Computed values

* monoclinic Cs₆RbKAg₄P₄ (space group Cm, No. 8): PBEsol mean distance from the Ag site to its 2 nearest neighbours 2.424 Å